Calculated properties

1. Tl3AsTe3 (P213, cubic), (211)-oriented surface: r²SCAN+rVV10 surface energy σ 0.3 J/m^2
2. ordered SnSb0.5As1.5 (I4/mmm, tetragonal), (101)-oriented surface: r²SCAN+rVV10 surface energy σ 0.5 J/m^2
3. IrSn (P-62m, hexagonal), (10-11)-oriented surface: r2SCAN surface energy σ 1.4 J/m^2
4. Fe8NiRh3 (P4/mmm), (103) surface: r2SCAN surface energy σ 2.4 J/m^2
5. CsPbF3 (R3c), (01-12) surface: r²SCAN+rVV10 surface energy σ 0.2 J/m^2
6. Ba3Tb4O9 (P21), (22-3) surface: r2SCAN surface energy σ 1.0 J/m^2
7. MgNbB4 (Pmmm, orthorhombic), (011)-oriented surface: r2SCAN surface energy σ 2.4 J/m^2
8. K2NbSbO6 (Fm-3m, cubic), (100)-oriented surface: r2SCAN surface energy σ 1.1 J/m^2
9. TiC (P63/mmc, hexagonal), (11-22)-oriented surface: r2SCAN surface energy σ 2.5 J/m^2 [experimental value: TiC (Fm-3m): mean surface energy = 1.19 J/m² (face)]
10. KHg (P-1, triclinic), (001)-oriented surface: r2SCAN surface energy σ 0.2 J/m^2
11. AlBN2 (I-42d), (102) surface: r2SCAN surface energy σ 2.1 J/m^2
12. LiRu2Si (Fm-3m, cubic), (100)-oriented surface: r2SCAN surface energy σ 2.0 J/m^2